the gas-phase insertion MoOCl4 + SiH2 → MoO(SiH2Cl)Cl3 / ωB97M-V//ωB97X-D3(BJ) (remark: this method missed its lab check on transition metals' reaction enthalpies; a species has a lower, rearranged form) / reaction enthalpy at 298 K -299.4 kJ/mol / Gibbs energy of reaction at 100 °C and 1 bar -242.9 kJ/mol / Gibbs energy of reaction at 200 °C and 1 bar -227.1 kJ/mol / Gibbs energy of reaction at 300 °C and 1 bar -211.3 kJ/mol / Gibbs energy of reaction at 400 °C and 1 bar -195.5 kJ/mol
wurtzite Ga₀.₇₅Sc₀.₂₅N with 16.7% Gd on the cation sublattice, stress-free, one quasi-random Ga28Sc12Gd8N48 cell, single domain / r2SCAN meta-GGA (remark: not checked against measurements) / elastic constant C11 238 GPa / elastic constant C12 131 GPa / elastic constant C13 117 GPa / elastic constant C33 196 GPa / elastic constant C44 69 GPa